Simulation summary

r2SCAN predicts that Ag$_{7}$O$_{8}$(SO$_{4}$) (F$\bar{4}$3m) has a D$_{calc}$ of 6.57 g cm⁻³, a cohesive energy (E$_{coh}$) of 3.25 eV/atom and a DOS at the Fermi level of 0.254 per eV per atom.
r2SCAN predicts that Cd$_{2}$B$_{9}$N$_{9}$ (P2/m) has a D$_{calc}$ of 3.30 g cm⁻³, a decomposition energy ΔE$_{d}$ (compound minus competing phases) of 30 meV atom⁻¹, a cohesive energy (E$_{coh}$) of 6.26 eV/atom and a DOS at the Fermi level of 0.04 per eV per atom.
r2SCAN gives K$_{2}$Be$_{2}$Si$_{3}$O$_{9}$ (P2$_{1}$/c) a D$_{calc}$ of 2.63 g cm⁻³, a decomposition energy ΔE$_{d}$ (compound minus competing phases) of -17 meV atom⁻¹ and a cohesive energy (E$_{coh}$) of 5.95 eV/atom.
When NO2F (solid) is measured, the density is 1.92 g/cm³. r2SCAN+rVV10 gives NO2F (C2/c) a D$_{calc}$ of 2.13 g cm⁻³, a decomposition energy ΔE$_{d}$ (compound minus competing phases) of -135 meV atom⁻¹ and a cohesive energy (E$_{coh}$) of 3.35 eV/atom.
r2SCAN gives TaO$_{2}$Br (P6/mmm) a D$_{calc}$ of 4.42 g cm⁻³, a decomposition energy ΔE$_{d}$ (compound minus competing phases) of 45 meV atom⁻¹ and a cohesive energy (E$_{coh}$) of 6.20 eV/atom.
r2SCAN gives BaTeF (P21/c) a D$_{calc}$ of 5.18 g cm⁻³ and a cohesive energy (E$_{coh}$) of 4.42 eV/atom.
Experimentally, PtS (P42/mmc) has a density of 10.254 g/cm³ (cooperite, X-ray) and a cohesive energy of 4.83 eV per atom. r2SCAN gives tetragonal PtS a D$_{calc}$ of 10.10 g cm⁻³, a decomposition energy ΔE$_{d}$ (compound minus competing phases) of -124 meV atom⁻¹ and a cohesive energy (E$_{coh}$) of 4.86 eV/atom.
r2SCAN predicts that V$_{3}$C$_{8}$O$_{6}$ (P$\bar{3}$1m) has a D$_{calc}$ of 3.26 g cm⁻³, a decomposition energy ΔE$_{d}$ (compound minus competing phases) of 105 meV atom⁻¹, a cohesive energy (E$_{coh}$) of 6.70 eV/atom and a DOS at the Fermi level of 0.23 per eV per atom.